Computed values

| crystal | space group | theory | Fermi-level DOS projected onto Ba 5d orbitals (per eV per Ba atom) | Fermi-level DOS projected onto Ag 4d orbitals (per eV per Ag atom) | Fermi-level DOS projected onto Zn 3d orbitals (per eV per Zn atom) | Fermi-level DOS projected onto Al 3p orbitals (per eV per Al atom) |
|---|---|---|---|---|---|---|
| BaAg2ZnAl | No. 44 | r2SCAN | 0.55 | 0.054 | 0.009 | 1.03 |